Compound & Case & Functional & Remark & Formation energy starting from the H-saturated site, charge state q = +1 [eV] & Formation energy starting from the H-saturated site, charge state q = 0 [eV] & Formation energy starting from the H-saturated site, charge state q = -1 [eV] \\
\hline
dangling bond of O3≡Ge• type near the Ge(110)/GeO$_{2}$ interface & 2.0 Å into the amorphous GeO2 from interface 2, Fermi level at the VBM of Ge, against H2 molecules & HISS & one site in one model; not checked against measurements & 1.33 & 1.33 & 2.17 \\